Calculated properties

A phosphorus-on-hafnium substitution in monoclinic hafnium oxide in P2_1/c, no. 14 (total spin moment of 0 μB in the +1 charge state and 1 μB in the 0 charge state, with a metastable structure in the +1 charge state) was studied in DFT (r2SCAN) (remark: one charge is never the lowest (negative U); such energies were too low in their lab check), where its vertical photoionisation energy for electron release from charge state 0 equals 4.53 eV.
Within DFT (r2SCAN), Hf on In's site next to a vacancy of O in InGaZnO4 in P2/m (with its cations ordered, on the In site with 6 O neighbours at a mean 2.19 Å and the O site with 3 In + 1 Zn neighbours at a mean 2.12 Å, net spin 1 μB at charge +2 and 0 μB at charge +1, in a metastable form at charge +2) (remark: one charge is never the lowest (negative U); the pair isn't bound at some charges; such energies were too low in their lab check) is found to have a vertical photoionisation energy for electron release from charge state +1 of 1.69 eV and a vertical emission energy for radiative hole capture at charge state +1 of 0.10 eV.